First-principles data

[DFT-LDA] NiY2Ge6 (Amm2, no. 38): density of states within about 0.2 eV of the Fermi level = 0.268 states/eV per atom